Simulation summary

At the r2SCAN + SOC level, ZrTiFe$_4$ (#216) shows a spin magnetisation of 0.95 T.
At the r2SCAN + SOC level, MnNi$_4$Au (#216) shows a spin magnetisation of 0.96 T.
According to r2SCAN + SOC, VMn$_4$Ga$_3$ (#123) has a spin magnetisation of 1.18 T.
At the r2SCAN + SOC level, HfTaCo$_4$ (#216) shows a spin magnetisation of 0.70 T.